Crystal	Case	Method	Remark	Result
protonolysis reaction MoO2Cl2(g) + CH3CH2OH(g) → MoO2(CH3CH2O)Cl(g) + HCl(g)	-	ωB97M-V//ωB97X-D3(BJ)	this method missed its lab check on transition metals' reaction enthalpies	298 K reaction enthalpy -1.9 kJ/mol; reaction Gibbs energy ΔrG at 100 °C and 1 bar 4.7 kJ/mol; reaction Gibbs energy ΔrG at 200 °C and 1 bar 7.2 kJ/mol; reaction Gibbs energy ΔrG at 300 °C and 1 bar 9.6 kJ/mol; reaction Gibbs energy ΔrG at 400 °C and 1 bar 12.0 kJ/mol
Mo(110)-(2×1)-O, 0.5 ML O in threefold hollow sites	one impact of a neutral 15 eV Ar atom, incident along the normal, on a line that passes 0.97 Å from Mo 0.1 Å below the top and 1.70 Å from Mo at the top, slab at 0 K, depths below the host's highest atom, negative above it	r2SCAN molecular dynamics	one trajectory, not a mean	increase in potential energy at t = 162.9 fs 5.08 eV; increase in potential energy at t = 288.9 fs 4.62 eV
HfO2/SiO2/Si0.75Ge0.25(001) (channel strained to Si)	O atom (bonded to 1 Si at 1.62 Å and 1 Al at 1.70 Å with an angle of 139°; bonded to the added Al; at the Si0.75Ge0.25/SiO2 interface at the channel's upper face) at a Si dangling bond (backed by one Ge, one O and one Si) with Al in place of the Si (charge 0; 0.7 Å into the Si0.75Ge0.25 from the Si0.75Ge0.25/SiO2 interface at the channel's upper face) in a stack	PBEsol ΔSCF on HSE06 geometries	atoms' shifts narrowly missed their lab check; one small model of the interface; the alloy is an ordered stand-in	O 1s CLS vs. the average BE in the interior of the defect-free a-SiO2 layer atop the channel -1.61 eV; ground-state part of the O 1s core-level binding-energy shift vs. the average line in defect-free a-SiO2 on the channel's upper face -0.54 eV; final-state (screening) part of the O 1s shift relative to the mean line inside the amorphous SiO2 on the channel's upper face without the defect -1.07 eV
aqueous [WO(C3H2O4)(OH)(H2O)2]	distorted octahedral, doublet, ligand bound by 2 carboxyl O; ligand, in any protonation state: malonate	B3LYP-D4/C-PCM with no outer waters	-	length of the shortest bond between W and a carboxyl O of the ligand 2.005 Å; greatest interatomic distance between tungsten and a carboxyl oxygen bonded to it 2.051 Å; length of the terminal W–oxo bond 1.712 Å; r(W-OH) 1.949 Å; shortest W–O(water) distance 2.142 Å; maximum W–O(water) bond length 2.342 Å
gaseous ReH2	name: rhenium dihydride	binary-encounter-Bethe (BEB) theory on G0W0 levels//ωB97X-D3(BJ)	not checked against measurements; a ground state's spin is unsure	electron-impact TICS at 10 eV 0.127 Å²; electron-impact TICS at 12 eV 0.765 Å²; electron-impact TICS at 15 eV 2.16 Å²; electron-impact TICS at 20 eV 4.04 Å²; electron-impact TICS at 30 eV 6.07 Å²; electron-impact TICS at 50 eV 7.22 Å²
InP(110) clean surface	neutral Sb atom on P's site, 1.47 nm² simulation cell	rev-vdW-DF2//r2SCAN+rVV10	r2SCAN+rVV10 missed its lab check	ΔE_seg from layer 6 to the surface layer, negative when the atom prefers the surface layer -0.70 eV; total-energy difference E_2nd layer − E_6th layer -0.11 eV; segregation energy from the sixth atomic layer to the third atomic layer, negative if favourable -0.12 eV; segregation energy to the 4th atomic layer from the 6th (negative = energetically favored) -0.02 eV
rhombohedral perovskite LaAlO3	N-for-O substitution next to a Mg-for-Al substitution (NO–MgAl), charge state +2, C1 symmetry	DFT-r2SCAN	-	average distance between the defect N atom and 2 neighboring O atoms 1.483 Å; net integrated spin magnetization 0 μB
wurtzite CdSe	Au-for-Cd substitution (AuCd)	DFT-HSE06	-	ZPL energy for electron capture by the 0 charge state 0.89 eV; lattice relaxation energy for electron capture by the 0 charge state 0.20 eV; mean phonon energy ħω for electron capture at q = 0 19 meV; S (Huang–Rhys, lower bound) for e⁻ capture at q = 0 10.3; classical CC-diagram barrier to nonradiative electron trapping by a defect of charge 0 0.60 eV; photoluminescence peak energy for radiative recombination of a conduction-band electron with the defect in charge state 0 0.69 eV
gas-phase ligand-exchange reaction (C5H5)Mo(CO)2(C3H5) + AlH(CH3)2 → (C5H5)Mo(CO)2H + Al(CH2CHCH2)(CH3)2	-	PW6B95-D3(BJ)//ωB97X-D3(BJ)	not checked against measurements	TS enthalpy at 298 K relative to separated reactants (singlet pathway, step 2 of 2) 60.1 kJ/mol
sapphire (Al2O3)	Sc-for-Al substitution (ScAl), charge -1, spin 1/2, about C1 symmetry, nucleus: Al with 6 O at 1.84 to 2.00 Å, 2.84 Å from the atom with the most spin, mean of 2 alike	DFT-HSE06	the isotropic part lacks core polarization	aluminum-27 A-tensor principal value closest to zero 7.37 MHz; intermediate-magnitude principal component of A(²⁷Al) 7.61 MHz; largest-magnitude principal component of A(²⁷Al) 9.30 MHz
clean anatase TiO2(101) surface	surface Ti atom (bonded to 5 O and H; 0.9 Å below the adsorbate-free surface's top heavy atom) beside intact adsorbed trisilylamine, adsorbed at a surface density of 0.86 × 10¹⁴ per cm²	HSE06 ΔSCF on r2SCAN+rVV10 geometries	its lab check passed, but had no case like this; at best metastable, as a reacted form is lower; less sure, as electrons probably drifted into a level that the hole pulls down; less sure for a transition metal in a compound	titanium 2p3/2 core-electron binding energy shift (ΔCEBE) from the same level in the substrate -0.21 eV
O monovacancy near the interface of ZnO(11-20) capped with amorphous Al2O3	0.5 Å into the amorphous Al2O3 from interface 1, at a site bonded to 2 Al + 1 Zn, Fermi level at the VBM of ZnO, against O2 molecules	HISS	one site in one model; a lower structure may be missing; not checked against measurements	defect formation energy in charge state +2 -2.00 eV